Relaxed structures from a DFT study of Hf on In's site near the interface of amorphous HfO2 on amorphous In3GaZn2O8

They can include metastable forms and reference structures, such as a clean host or a free molecule. Learned potentials proposed many of the starting structures, and made any amorphous part.

A periodic cell (Ga20Hf81In59O320Zn40, charge +1), relaxed in HSE06:
520
Lattice="11 11 0 -11 11 0 0 0 26.6804" pbc="T T T"
O 4.343 5.788 0.325
In 1.715 9.244 0.267
O 4.342 16.787 0.33
In 1.721 20.242 0.263
O -5.954 11.036 0.532
O 5.04 11.04 0.536
O -7.519 8.291 0.72
O 3.477 8.293 0.718
Ga 0.833 4.081 0.751
Ga 0.829 15.076 0.761
In -1.356 1.828 0.948
O -0.488 5.4 0.922
O -0.493 16.395 0.922
In -1.356 12.823 0.964
O 0.408 7.79 1.121
Zn -5.934 12.894 1.108
Zn 5.06 12.896 1.112
O 0.414 18.783 1.116
O -3.965 5.318 1.427
Zn -4.096 7.401 1.421
Zn 6.904 7.406 1.422
O -3.967 16.317 1.429
O -3.572 9.676 1.47
O 7.428 9.674 1.466
O -2.142 7.363 1.567
O -2.141 18.361 1.567
In -1.394 9.405 1.797
In -1.39 20.403 1.788
O 0.605 2.591 1.909
O 0.692 10.221 1.9
In -9.096 11.943 1.921
In 1.906 11.944 1.92
O 0.601 13.587 1.922
O 0.698 21.215 1.893
O 1.942 5.073 1.962
In -6.146 9.525 1.956
In 4.846 9.528 1.958
O 1.94 16.068 1.97
In 3.658 6.536 2.104
In 3.662 17.535 2.11
Zn -3.788 11.428 2.281
Zn 7.213 11.425 2.279
In -2.101 5.284 2.354
Ga 0.732 6.464 2.402
O -7.442 13.158 2.43
O 3.557 13.156 2.442
Zn -5.064 15.141 2.438
Zn 5.933 15.143 2.432
In -2.104 16.275 2.355
Ga 0.732 17.462 2.404
O -1.772 11.417 2.495
O 9.235 11.418 2.472
O -4.557 13.295 2.52
O 6.448 13.298 2.503
O -1.823 3.221 2.767
O -5.618 7.635 2.764
O 5.376 7.636 2.755
O -1.828 14.215 2.783
O -7.89 10.412 2.919
O 3.103 10.414 2.927
Zn 3.021 3.825 3.259
O 2.114 7.367 3.269
Zn 3.02 14.828 3.268
O 2.116 18.363 3.269
O 4.603 5.045 3.441
O 4.607 16.044 3.444
O -5.234 10.718 3.543
O 5.759 10.721 3.541
O -0.509 5.99 3.661
In 1.514 9.259 3.691
O -0.512 16.983 3.658
In 1.523 20.257 3.687
Zn -6.797 11.852 3.839
O -0.756 9.11 3.896
Zn 4.195 11.849 3.854
O -0.752 20.103 3.881
In 0 3.346 3.995
Zn -3.239 13.446 3.981
Zn 7.767 13.451 3.955
In -0.003 14.355 4.01
O -3.102 5.641 4.247
O -3.113 16.632 4.249
O 0.647 1.281 4.31
O 0.633 12.288 4.339
In -1.079 11.122 4.54
In 9.927 11.12 4.512
O 1.841 3.996 4.743
In -5.236 6.585 4.665
In 5.758 6.587 4.653
In -1.773 7.399 4.679
In -1.782 18.397 4.662
O 1.847 14.988 4.758
O -3.73 8.106 4.889
O 7.263 8.108 4.855
O 7.997 11.691 4.922
O -3.005 11.691 4.968
In -4.391 9.947 5.311
In 6.616 9.948 5.302
O -7.554 12.311 5.498
O 3.453 12.302 5.524
O -1.2 3.676 5.636
O -1.202 14.694 5.648
O 3.81 6.909 5.659
O -9.178 9.292 5.74
O 1.825 9.311 5.744
O -3.945 14.112 5.695
O 7.066 14.104 5.673
O 3.821 17.901 5.672
Ga -2.904 4.659 5.851
Ga -2.914 15.665 5.864
In 2.575 5.27 6.193
In -9.491 12.086 6.248
In 2.596 16.256 6.214
O -6.283 9.706 6.318
O 4.732 9.704 6.325
In 1.515 12.097 6.262
O -4.677 5.514 6.355
O -4.697 16.544 6.362
Ga -7.67 8.463 6.506
Ga 3.335 8.473 6.49
O 10.626 11.004 6.523
O -1.09 7.896 6.57
O -0.364 10.995 6.558
O -1.132 18.897 6.555
Ga -6.761 11.406 6.901
Ga 4.249 11.394 6.928
In 7.625 12.431 6.924
Zn -5.509 14.624 6.852
Zn 5.504 14.593 6.855
Zn 0.317 9.151 7.004
In -3.41 12.431 6.973
Zn 0.288 20.141 6.967
O -3.625 10.367 7.209
O 7.449 10.367 7.17
O -5.469 12.595 7.397
O 5.565 12.57 7.386
O 3.814 4.273 7.469
O -2.18 5.282 7.47
O 0.992 5.499 7.467
O 3.831 15.244 7.482
O -2.21 16.281 7.481
O 1.016 16.483 7.482
In -0.428 3.934 7.655
In -0.436 14.956 7.668
O 0.837 2.218 7.913
O -8.276 11.268 7.91
O 2.722 11.255 7.928
O 0.833 13.214 7.937
Ga -1.878 18.017 7.946
Ga -1.822 7.002 7.952
O -1.928 2.296 8.065
O -1.939 13.313 8.065
Zn -4.627 6.022 8.178
O 2.797 8.098 8.22
Zn -4.706 17.095 8.181
O 2.817 19.082 8.24
In 10.291 11.548 8.559
In -0.712 11.594 8.563
O -3.442 7.512 8.742
O 7.507 7.546 8.748
O 6.327 15.056 8.816
O -4.714 15.159 8.833
Zn 1.48 6.692 8.946
O 0.437 9.711 8.932
O 0.484 20.735 8.854
In -4.048 9.577 9.05
Zn 1.465 17.696 8.967
In 7.055 9.677 9.053
O -0.553 7.054 9.338
O -0.603 17.997 9.278
Zn -5.608 12.297 9.402
Zn 5.443 12.344 9.396
Zn -8.884 12.881 9.351
Zn 2.127 12.892 9.372
In 4.271 4.428 9.513
In -8.391 9.754 9.517
In 2.633 9.754 9.526
O 5.068 10.406 9.548
In 4.29 15.441 9.527
O -5.997 10.371 9.574
In -2.98 3.328 9.742
O 9.056 10.022 9.705
O -2.076 10.078 9.691
O 7.306 12.224 9.725
O -3.752 12.364 9.722
In -3.006 14.409 9.744
O -0.972 4.23 9.791
O -5.751 6.399 9.82
O -0.981 15.217 9.799
O 5.162 6.525 9.874
O -7.04 13.43 9.887
O 3.977 13.429 9.892
O 2.65 5.583 10.209
Ga -0.714 8.845 10.199
O 2.644 16.61 10.238
Ga -0.493 19.774 10.245
O -0.581 1.173 10.51
O -0.628 12.156 10.53
O -8.68 11.41 10.741
O 1.327 18.992 10.7
Ga -1.225 5.879 10.785
O 1.716 7.913 10.764
O 2.317 11.383 10.761
Ga -1.208 16.887 10.777
In -4.045 7.002 11.006
In 7 7.088 10.978
O -4.384 9.027 11.144
In 3.739 18.145 11.127
O 1.627 2.909 11.179
O -3.005 5.236 11.175
Hf 3.685 7.144 11.182
O 6.762 9.123 11.165
In -2.573 11.621 11.233
O 1.626 13.91 11.18
O -3.026 16.282 11.153
O -1.905 7.644 11.302
In 8.529 11.54 11.251
O -1.828 18.644 11.316
O -7.44 9.114 11.534
O 3.794 9.082 11.461
Ga -5.851 10.092 11.55
Ga 5.273 10.168 11.51
In -0.41 2.995 11.575
In -0.409 13.992 11.593
O -2.495 2.676 11.762
Zn 0.719 11.332 11.809
Zn -10.243 11.361 11.839
O -2.498 13.721 11.781
In -7.436 12.884 11.918
In 3.564 12.887 11.929
O -0.198 9.571 11.953
O 4.036 4.054 12.105
In 2.008 4.708 12.095
O 4.02 15.031 12.117
In 2.011 15.74 12.094
O -0.198 20.662 12.065
O -0.124 5.237 12.159
O -5.567 11.855 12.211
O 5.462 11.901 12.227
O -0.14 16.205 12.164
O -5.629 6.716 12.548
O 5.341 6.766 12.525
In 1.263 8.26 12.782
In 1.312 19.297 12.775
Zn -2.992 4.162 12.907
Zn -2.97 15.229 12.907
O 2.695 6.563 13.035
O -2.938 10.676 13.002
O -0.173 1.494 13.149
In -1.924 8.779 13.06
O 8.11 10.706 13.062
In -1.884 19.777 13.074
O -0.167 12.444 13.151
O 2.57 17.558 13.159
Ga 4.942 5.097 13.283
Ga 4.941 16.065 13.282
O -8.377 11.997 13.562
O 2.64 11.991 13.572
O -5.799 9.839 13.664
O 5.234 9.868 13.678
O -0.342 7.464 13.833
O -4.624 15.123 13.802
O 6.363 15.071 13.814
O 1.208 3.915 13.942
O 1.216 14.896 13.94
O -0.312 18.476 13.853
Zn -5.153 8.023 13.981
Zn 5.874 8.058 13.982
O -3.292 7.71 14.083
O -3.279 18.687 14.055
Hf -4.645 11.402 14.218
Hf 6.367 11.431 14.237
Zn -7.631 10.354 14.332
Zn 3.39 10.352 14.331
O -1.83 4.553 14.409
Hf -0.07 5.537 14.361
O -1.801 15.574 14.413
Hf -0.03 16.565 14.363
O 2.27 8.724 14.561
O 2.232 19.757 14.632
Hf 1.181 2 14.692
Zn -1.204 11.704 14.716
Zn 9.775 11.712 14.676
Hf 1.195 13.002 14.676
O 4.301 5.309 15.017
O 4.3 16.291 15.017
O -5.783 12.92 15.089
O 5.196 12.919 15.117
Hf 3.118 17.993 15.344
Hf 3.141 7.016 15.37
O -10.509 10.948 15.387
O 0.497 10.905 15.384
O -2.928 11.432 15.383
O 8.073 11.459 15.412
Zn -2.737 6.712 15.579
Zn -2.716 17.718 15.571
O -0.564 2.431 15.655
O -6.117 7.968 15.676
O 4.903 7.984 15.677
O -0.555 13.411 15.656
O 1.462 5.933 15.757
Hf -5.173 14.898 15.778
Hf 5.797 14.894 15.793
O 1.48 16.892 15.809
O -1.014 5.935 16.233
O -5.145 10.758 16.177
O 5.864 10.77 16.2
O 2.451 13.338 16.236
O -8.54 13.374 16.225
O -0.995 16.946 16.24
O -7.884 10.714 16.285
O 3.121 10.678 16.286
Hf -1.759 3.843 16.442
O -4.066 5.448 16.394
O -3.511 13.806 16.376
O 7.463 13.807 16.404
Hf -1.731 14.852 16.43
O -4.059 16.458 16.387
Hf -9.631 9.735 16.683
Hf 1.364 9.736 16.717
Hf -6.658 12.209 16.844
Hf 4.327 12.191 16.862
O -3.358 7.939 17.065
O 7.648 7.949 17.058
O 2.463 7.827 17.218
Hf -5.191 8.93 17.202
Hf 5.819 8.941 17.214
O 2.462 18.825 17.239
Hf -3.211 11.919 17.315
Hf 7.781 11.923 17.335
O -6.342 14.39 17.335
O -0.21 8.279 17.386
O 4.626 14.392 17.353
O -0.208 19.292 17.382
O 0.147 4.123 17.58
Hf 0.632 6.395 17.61
O 0.144 15.11 17.586
Hf 0.644 17.413 17.632
O -1.524 10.692 17.672
O 9.469 10.698 17.68
Hf 2.03 3.32 17.906
Hf 2.027 14.315 17.906
O -1.747 2.1 18.234
O -2.356 4.671 18.214
O -1.754 13.088 18.24
O -2.357 15.663 18.203
O -5.051 12.274 18.317
O 5.936 12.275 18.336
Hf -3.917 6.024 18.357
O -5.687 7.395 18.438
O 5.317 7.403 18.442
Hf -1.958 8.815 18.351
Hf -3.91 17.023 18.352
Hf -1.954 19.818 18.35
O -6.501 9.899 18.526
O 4.5 9.909 18.536
O -3.778 10.03 18.516
O 7.22 10.031 18.534
O -9.709 10.681 18.472
O 1.284 10.684 18.485
O 2.182 5.201 18.681
O -7.631 12.888 18.675
O 3.357 12.879 18.687
O 2.18 16.186 18.705
O 0.904 2.149 19.118
O 0.897 13.15 19.13
Hf -0.506 0.582 19.229
Hf -0.519 11.583 19.239
O -5.016 15.807 19.315
O 5.983 15.805 19.326
Hf -0.935 3.697 19.431
Hf -7.361 8.158 19.421
Hf 3.66 8.169 19.449
Hf -5.752 13.996 19.449
Hf -0.942 14.694 19.431
O -0.299 5.902 19.493
O -2.651 7.198 19.503
Hf 5.235 13.998 19.458
O -0.304 16.892 19.498
O -2.646 18.198 19.498
O 1.55 7.756 19.771
O 1.529 18.739 19.761
O -0.974 9.499 20
Hf -5.1 10.701 20.03
Hf 5.896 10.717 20.041
O -0.973 20.501 20.001
Hf -8.496 11.688 20.093
Hf 2.493 11.701 20.117
O -4.168 13.445 20.513
O 6.826 13.442 20.516
Hf 1.546 5.805 20.622
Hf 1.54 16.795 20.632
O -1.158 1.963 20.697
O -2.275 4.513 20.728
O 3.651 6.546 20.652
O -6.478 12.041 20.724
O 4.513 12.051 20.74
O -1.173 12.965 20.703
O -2.288 15.517 20.718
O 3.641 17.558 20.659
O -8.275 9.734 20.754
O 2.723 9.749 20.774
O -5.93 9.032 20.908
O 5.064 9.035 20.917
O 0.5 4.013 21.021
O -10.357 11.204 21
O 0.63 11.208 21.011
O 0.481 15.013 21.038
Hf -1.687 6.355 21.139
Hf -1.687 17.352 21.138
Hf 0.715 9.094 21.202
O -6.687 14.693 21.155
O 4.303 14.697 21.161
Hf 0.716 20.089 21.195
O -3.675 10.635 21.381
O 7.316 10.639 21.394
O -8.69 12.939 21.716
O 2.296 12.947 21.735
O 0.12 6.997 21.872
O 0.118 17.995 21.877
Hf -3.5 14.495 21.996
Hf 7.493 14.497 21.996
Hf 0.329 2.166 22.074
O -2.943 7.616 22.103
Hf 0.308 13.169 22.088
O -2.945 18.614 22.101
Hf 4.401 5.495 22.241
Hf 4.399 16.501 22.242
O -4.582 5.217 22.392
O -4.58 16.214 22.392
O 2.264 5.649 22.527
O 2.263 16.646 22.534
Hf -7.093 9.153 22.61
Hf 3.902 9.16 22.625
Hf -2.781 9.529 22.668
Hf 8.221 9.527 22.667
Hf -6.836 13.156 22.657
Hf 4.156 13.164 22.668
O 1.968 8.574 22.835
O -0.766 9.41 22.802
O 1.971 19.573 22.827
O -0.764 20.411 22.798
O -2.131 5.369 23.074
O -6.781 11.047 23.125
O 4.211 11.055 23.134
O -2.13 16.364 23.072
O -2.102 2.626 23.276
O -6.2 7.383 23.274
O 4.796 7.385 23.275
O -4.795 13.367 23.259
O 6.198 13.37 23.262
O -2.091 13.623 23.277
O 4.041 4.053 23.641
O 4.041 15.06 23.647
O 0.604 0.692 23.715
O 0.598 11.693 23.725
O 0.429 3.263 23.812
Hf -3.722 6.591 23.802
Hf 1.356 6.87 23.821
O 0.43 14.266 23.826
Hf -3.72 17.587 23.801
Hf 1.357 17.875 23.823
O 8.626 10.916 24.249
O 7.297 8.646 24.266
O -3.708 8.651 24.267
O -2.375 10.918 24.251
Hf -1.279 4.225 24.551
O -7.784 12.833 24.563
O 3.215 12.841 24.576
Hf -1.279 15.229 24.559
Hf -0.479 10.258 24.693
Hf -3.453 12.708 24.674
Hf 7.544 12.707 24.671
Hf -0.475 21.26 24.687
O -0.056 5.919 24.911
O -7.242 9.215 24.85
O 3.757 9.219 24.853
O -4.854 11.204 24.946
O 6.145 11.2 24.946
O -0.055 16.922 24.912
O -5.232 5.819 25.005
O 5.767 5.816 25.001
O 2.819 6.315 25.041
O 2.819 17.318 25.045
O 0.595 8.514 25.244
O 0.599 19.518 25.24
Hf 1.175 1.915 25.253
Hf -6.863 11.13 25.27
Hf 4.136 11.135 25.277
Hf 1.17 12.915 25.262
O -2.959 3.513 25.481
O -2.569 6.249 25.48
O -2.963 14.515 25.479
O -2.567 17.241 25.479
Hf 3.853 4.349 25.608
Hf -6.5 7.403 25.592
Hf 4.5 7.403 25.59
Hf 3.847 15.349 25.614
Hf -3.692 9.902 26.076
Hf 7.311 9.9 26.072
O -0.143 0.586 26.187
O -0.401 3.135 26.205
O -1.692 9.16 26.219
O -0.146 11.582 26.197
O -0.407 14.13 26.215
O -1.688 20.158 26.216
O 2.166 3.522 26.279
Zn -4.234 4.694 26.305
O 2.163 14.52 26.29
Zn -4.235 15.696 26.307
Hf -0.964 7.12 26.364
O -5.73 14.205 26.413
O 5.267 14.206 26.415
Hf -0.963 18.118 26.365
O -8.617 11.298 26.504
O 2.38 11.297 26.509
O -4.949 8.317 26.558
O 6.051 8.316 26.552
O -3.039 11.972 26.634
O 7.961 11.97 26.627
